DFT results

Within r²SCAN, the (114) surface of TiPt2Zn (I4/mmm) is found to have a vacuum work function of 4.40 eV.